We ran r2SCAN+D4 on YGeTe4 in Cmcm and found that its width of the hyperbolic range of photon energy is 1.77 eV, its chroma C* is 16, its lightness L* is 60, its redness a* is 15, its yellowness b* is -4 and its least plasma energy over polarisations is 0.19 eV.